A (100)-oriented surface of HfV2P (hafnium vanadium phosphide) [Cmcm] (5.0 Å film) was studied in HISS, where its work function equals 3.29 eV.
Within HSE, intermetallic NiAg2Cu2Al5 [Cm] is found to have a density of states within about 0.4 eV of the Fermi level of 0.202 states/eV per atom.
A Pt substitutional on Ir in MoIrO6 (molybdenum iridium oxide) [P4/mnc] (1 in 4) was studied in MS-PBEl, where its density of states within about 0.4 eV of the Fermi level equals 0.416 states/eV per atom.
Within r²SCAN, Rb2CsI3Br6 [C2/m] is found to have a density of 4.123 g/cm³, a mean distance to the nearest neighbour of 2.970 Å, a lattice constant a of 17.66 Å, a lattice constant b of 6.478 Å, a lattice constant c of 8.610 Å and a β of the conventional cell of 107.8 °.
The (110) surface of Y4CN [Imma] (10.0 Å film) was studied in r²SCAN, where its density of states within about 0.2 eV of the Fermi level equals 0.734 states/eV per atom.
Within optB88-vdW, a neutral missing Se atom (site 1 of 4) in TaHf3S4Se4 [Cm] (24-atom cell) is found to have a density of states within about 0.4 eV of the Fermi level of 0.373 states/eV per atom.
The (11-20) surface of Co5Pd3 [R3m] (3.9 Å film) was studied in GGA-PBEsol, where its work function equals 4.67 eV.
Within rev-vdW-DF2, hexagonal TaB2 is found to have a density of states within about 0.4 eV of the Fermi level of 0.338 states/eV per atom.
Within r²SCAN, a Lu substitutional on Sc in intermetallic ScNi9In2 [R-3m] (1 in 4) is found to have a lattice constant a of 4.805 Å, a lattice constant c of 23.46 Å, a mean distance from the doped site to its 20 nearest neighbours of 3.025 Å and a change in volume per atom of 0.381 %.
Within r²SCAN, a (100)-oriented surface of YCoRuGe2 (yttrium cobalt ruthenium germanide) [I-4m2] (4.0 Å film) (remark: doubtful) is found to have a largest spin moment on one atom of 1.462 μB.
Within GGA-PBEsol, Ca2MnN3 (calcium manganese nitride) [P-1] is found to have a volume of 12.9 Å³ per atom.
A neutral missing Zr atom in SnZrS3Se [C2/m] (24-atom cell) was studied in SCAN, where its computed widest gap near the Fermi level equals 0.211 eV and its computed gap between filled and empty levels equals 0.211 eV.
the intermetallic ScMo5 (100) surface [C2/m] (14.3 Å film) was studied in GGA-PBEsol, where its work function equals 4.08 eV.
A (100)-oriented surface of RbNa2NiO2 (rubidium sodium nickel oxide) [I4/mmm] (9.3 Å film) was studied in HISS, where its computed band gap equals 2.12 eV.
intermetallic Sr2Ir3Rh [R-3m] was studied in OFR2, where its density of states within about 0.4 eV of the Fermi level equals 1.013 states/eV per atom.
Within HSE, Sr2PdAg3Zn4 [P-4m2] is found to have a formation energy of -0.29 eV per atom.
A neutral missing Si atom (site 5 of 5) in SnSi5C4Ge2 [Pmm2] (48-atom cell, from the pure elements) was studied in GGA-PBEsol, where its formation energy equals -1.86 eV.
Within HSE, a Cl substitutional on S in ZnCu2SiS2Se2 [C2] (10% Cl) (remark: doubtful) is found to have a computed widest gap near the Fermi level of 1.103 eV.
AlGaBi2O8 (aluminum gallium bismuth oxide) [Immm] was studied in GGA-PBEsol, where its bulk modulus equals 175 GPa.
Within r²SCAN, a Si substitutional on N (6-fold site) in BaHfN2 (barium hafnium nitride) [P4/nmm] (1 in 16) is found to have a lattice constant a of 4.146 Å, a lattice constant c of 8.696 Å, a mean distance from the doped site to its nearest neighbour of 2.539 Å and a change in volume per atom of 4.306 %.
MgHgPb2P4 (magnesium mercury lead phosphide) [I-4] was studied in r²SCAN, where its shear modulus (Hill average) equals 25.45 GPa, its Young's modulus (Hill average) equals 66.22 GPa, its elastic constant C11 equals 75.96 GPa, its elastic constant C12 equals 45.88 GPa, its elastic constant C13 equals 44.65 GPa and its elastic constant C33 equals 77.30 GPa.
A (001)-oriented surface of RbNaCdO2 (rubidium sodium cadmium oxide) [C2/c] (4.8 Å film) was studied in MACE-MPA-0 (machine-learned potential), where its surface energy equals 0.34 J/m².
Within HSE, the half-Heusler RhHfAs (110) surface (8.5 Å film) is found to have a computed smallest direct gap of 0.297 eV.
Within PET-OMat-S (machine-learned potential), CdHg3ZnTe5 [R3m] is found to have a shear modulus (Hill average) of 15.13 GPa, a Young's modulus (Hill average) of 39.45 GPa, an elastic constant C11 of 56.70 GPa, an elastic constant C12 of 22.12 GPa, an elastic constant C13 of 20.09 GPa and an elastic constant C33 of 63.59 GPa.
Within GGA-PBEsol, Be at a substitutional site in hexagonal-diamond Ge (25% Be) is found to have a reflectance at 589 nm of 24.80 %, a refractive index at 589 nm of 2.209, an extinction coefficient at 589 nm of 1.205, a refractive index at 193 nm of 0.997 and an extinction coefficient at 193 nm of 2.370.
Within r2SCAN+rVV10, the intermetallic Nb2V3Al (10-10) surface [P63/mmc] (12.7 Å film) is found to have a work function of 4.16 eV.
An atomically thin sheet of ThOHCl [R-3m] (2 layers) was studied in r2SCAN+D3(BJ), where its ionization energy equals 8.12 eV.
Within r²SCAN, the AuRbSeS2 (100) surface [C2/c] (12.1 Å film) is found to have an ionization energy of 5.03 eV.
An In substitutional on Mo in intermetallic MoAl5 [R-3c] (1 in 8) was studied in rev-vdW-DF2, where its density of states within about 0.4 eV of the Fermi level equals 0.351 states/eV per atom.
Within LDA, TaHf3S2Te5Se [Pm] (remark: doubtful: it includes the strain energy of another functional's geometry) is found to have a formation energy of -0.93 eV per atom.
A (110)-oriented surface of CuInS2 (copper indium sulfide) [Pnma] (9.2 Å film) was studied in r²SCAN, where its ionization energy equals 5.68 eV. Measurements on CuInS2 (I-42d) find an ionisation energy of 5.05 eV.
CaPdAuAl2 [Fmm2] was studied in r²SCAN, where its density of states within about 0.4 eV of the Fermi level equals 0.461 states/eV per atom.